Computed values

formula & space group & method & electronic density of states near the Fermi level (within about 0.4 eV) [states/eV per atom] \\
\hline
IrBaS$_2$ & Cmcm & DFT (LDA) & 0.519 \\
PbTi$_2$ & Cmcm & DFT (LDA) & 1.181 \\